First-principles data

## Si0.5Ge0.5(100)-(2×1), with one H on each dimer atom, then modified (H replaced by Cl: 1.6 per nm²), recoil ejection of SiCl from the surface, kick along the outward normal to the group SiCl as a whole, which has 3 Si-Ge bonds to the surface and whose Si lies 1.94 Å below the highest atom, 1.22 nm² cell at 0 K
DFT-r2SCAN results
average Si-Ge bond length to the surface before the kick: 2.41 angstrom
Si-Cl bond distance internal to the group, pre-kick: 2.08 angstrom
initial net Bader charge of the group: 0.17 e